When Hg₀.₁₈₇₅Cd₀.₈₁₂₅S₀.₅Se₀.₅/InₓAl₁₋ₓAs (x = 0.8125), coherently strained to (110)-oriented In₀.₈₁₂₅Al₀.₁₈₇₅As is calculated with HSE06 + spin-orbit coupling, the Ev(first layer) - Ev(second layer) is -0.782 eV, the calculated band gap Eg of the first layer is 1.331 eV and the calculated band gap Eg of the second layer is 0.715 eV. We ran a dielectric-dependent hybrid + spin-orbit coupling on SrSn0.25Ti0.75O3/PbTiO3 on PbTiO3(001) and found that its Ev(first layer) - Ev(second layer) is -1.077 eV, its calculated band gap Eg of the first layer is 3.757 eV and its calculated band gap Eg of the second layer is 2.467 eV. We ran a dielectric-dependent hybrid + spin-orbit coupling on β-AlGaO₃/β-AlₓIn₁₋ₓGaO₃ (x = 0.75), coherently strained to (001)-oriented β-Al₀.₇₅In₀.₂₅GaO₃ (remark: this method failed a lab check: barrier for holes) and found that its Ev(first layer) - Ev(second layer) is -0.063 eV. When PbTiO3/LaScO3 on NdScO3(001) is calculated with a dielectric-dependent hybrid + spin-orbit coupling, the Ev(first layer) - Ev(second layer) is 1.137 eV, the calculated band gap Eg of the first layer is 2.327 eV and the calculated band gap Eg of the second layer is 6.184 eV. When PbHfO₃/Ba₀.₅Pb₀.₅Sn₀.₅Ti₀.₅O₃, coherently strained to (001)-oriented PbHfO₃ is calculated with a dielectric-dependent hybrid + spin-orbit coupling, the Ev(first layer) - Ev(second layer) is 0.656 eV, the calculated band gap Eg of the first layer is 3.484 eV and the calculated band gap Eg of the second layer is 4.046 eV. When Ba₀.₅Pb₀.₅Hf₀.₂₅Ge₀.₇₅O₃/KTaO₃, coherently strained to (001)-oriented KTaO₃ is calculated with a dielectric-dependent hybrid + spin-orbit coupling, the Ev(first layer) - Ev(second layer) is 0.648 eV, the calculated band gap Eg of the first layer is 3.186 eV and the calculated band gap Eg of the second layer is 3.775 eV. We ran HSE06 + spin-orbit coupling on InₓGa₁₋ₓP (x = 0.8125)/ZnₓCd₁₋ₓSe (x = 0.625), coherently strained to (110)-oriented InP and found that its Ev(first layer) - Ev(second layer) is 0.451 eV, its calculated band gap Eg of the first layer is 1.310 eV and its calculated band gap Eg of the second layer is 1.764 eV. When In₀.₆₈₇₅Ga₀.₃₁₂₅P₀.₉₃₇₅Sb₀.₀₆₂₅/CdS, coherently strained to (110)-oriented CdS is calculated with HSE06 + spin-orbit coupling, the Ev(first layer) - Ev(second layer) is 1.181 eV, the calculated band gap Eg of the first layer is 1.173 eV and the calculated band gap Eg of the second layer is 2.109 eV. When ZnO/MgₓZn₁₋ₓO (x = 0.375), coherently strained to (0001)-oriented ZnO is calculated with HSE06 + spin-orbit coupling (remark: this method failed a lab check: barrier for holes), the Ev(first layer) - Ev(second layer) is 0.360 eV. We ran a dielectric-dependent hybrid + spin-orbit coupling on β-AlInₓGa₁₋ₓO₃ (x = 0.5)/β-(AlₓIn₁₋ₓ)₂O₃ (x = 0.75), coherently strained to (001)-oriented β-Al₁.₅In₀.₅O₃ (remark: this method failed a lab check: barrier for holes) and found that its Ev(first layer) - Ev(second layer) is 0.309 eV. We ran HSE06 + spin-orbit coupling on Cd₀.₁₂₅Mg₀.₈₇₅Se₀.₈₇₅Te₀.₁₂₅/GaSb, coherently strained to (110)-oriented GaSb and found that its Ev(first layer) - Ev(second layer) is -2.041 eV, its calculated band gap Eg of the first layer is 2.674 eV and its calculated band gap Eg of the second layer is 0.593 eV. We ran a dielectric-dependent hybrid + spin-orbit coupling on CaZrO₃/LaAlₓSc₁₋ₓO₃ (x = 0.25), coherently strained to (001)-oriented LaAl₀.₂₅Sc₀.₇₅O₃ and found that its Ev(first layer) - Ev(second layer) is -0.535 eV, its calculated band gap Eg of the first layer is 6.180 eV and its calculated band gap Eg of the second layer is 6.285 eV. We ran a dielectric-dependent hybrid + spin-orbit coupling on KTaO3/CaZr0.75Hf0.25O3 on Ba0.5Pb0.5SnO3(001) and found that its Ev(first layer) - Ev(second layer) is 0.502 eV, its calculated band gap Eg of the first layer is 3.540 eV and its calculated band gap Eg of the second layer is 6.083 eV. We ran a dielectric-dependent hybrid + spin-orbit coupling on KNbO₃/KTaO₃, coherently strained to (001)-oriented BaGeO₃ and found that its Ev(first layer) - Ev(second layer) is 0.205 eV, its calculated band gap Eg of the first layer is 2.968 eV and its calculated band gap Eg of the second layer is 3.846 eV. We ran a dielectric-dependent hybrid + spin-orbit coupling on CaHfO₃/Ba₀.₅Sr₀.₅Hf₀.₂₅Sn₀.₇₅O₃, coherently strained to (001)-oriented Ba₀.₅Sr₀.₅Hf₀.₂₅Sn₀.₇₅O₃ and found that its Ev(first layer) - Ev(second layer) is 0.200 eV, its calculated band gap Eg of the first layer is 6.509 eV and its calculated band gap Eg of the second layer is 4.963 eV. We ran a dielectric-dependent hybrid + spin-orbit coupling on LaScO₃/PbHfₓSn₁₋ₓO₃ (x = 0.25), coherently strained to (001)-oriented PrScO₃ and found that its Ev(first layer) - Ev(second layer) is -0.447 eV, its calculated band gap Eg of the first layer is 6.182 eV and its calculated band gap Eg of the second layer is 3.435 eV. When the BiAl₀.₇₅Sc₀.₂₅O₃/silver tantalate heterojunction grown on SrTiO₃(001) is calculated with a dielectric-dependent hybrid + spin-orbit coupling, the Ev(first layer) - Ev(second layer) is 0.133 eV, the calculated band gap Eg of the first layer is 2.890 eV and the calculated band gap Eg of the second layer is 3.285 eV. We ran HSE06 + spin-orbit coupling on AlₓGa₁₋ₓN (x = 0.625)/GaN, coherently strained to (0001)-oriented GaN (remark: this method failed a lab check: barrier for holes) and found that its Ev(first layer) - Ev(second layer) is -0.362 eV. When MgₓZn₁₋ₓO (x = 0.125)/CdₓZn₁₋ₓO (x = 0.0625), coherently strained to (101̄0)-oriented GaN is calculated with HSE06 + spin-orbit coupling (remark: this method failed a lab check: barrier for holes), the Ev(first layer) - Ev(second layer) is -0.147 eV. We ran a dielectric-dependent hybrid + spin-orbit coupling on LaAlO3/Y0.5Bi0.5AlO3 on LaAlO3(001) and found that its Ev(first layer) - Ev(second layer) is -1.031 eV, its calculated band gap Eg of the first layer is 5.680 eV and its calculated band gap Eg of the second layer is 4.260 eV. When BaₓCa₁₋ₓTiO₃ (x = 0.5)/SrSnO₃, coherently strained to (001)-oriented KTaO₃ is calculated with a dielectric-dependent hybrid + spin-orbit coupling, the Ev(first layer) - Ev(second layer) is 0.961 eV, the calculated band gap Eg of the first layer is 3.302 eV and the calculated band gap Eg of the second layer is 4.530 eV. We ran a dielectric-dependent hybrid + spin-orbit coupling on AgTaO3/LaGaO3 on LaGaO3(001) and found that its Ev(first layer) - Ev(second layer) is 0.702 eV, its calculated band gap Eg of the first layer is 3.266 eV and its calculated band gap Eg of the second layer is 5.822 eV. We ran a dielectric-dependent hybrid + spin-orbit coupling on β-Al₀.₇₅In₀.₅Ga₀.₇₅O₃/β-(AlₓGa₁₋ₓ)₂O₃ (x = 0.25), coherently strained to (2̄01)-oriented β-Ga₂O₃ (remark: this method failed a lab check: barrier for holes) and found that its Ev(first layer) - Ev(second layer) is 0.311 eV. When AlN/AlₓGa₁₋ₓN (x = 0.625), coherently strained to (101̄0)-oriented AlN is calculated with HSE06 + spin-orbit coupling (remark: this method failed a lab check: barrier for holes), the Ev(first layer) - Ev(second layer) is -0.377 eV.